Simulation summary

* A15 Nb3Si, Ta substitutional on Nb, 1 in every 24 substituted: r²SCAN+D3(BJ) DOS near EF (about ±0.4 eV) 1.003 states/eV per atom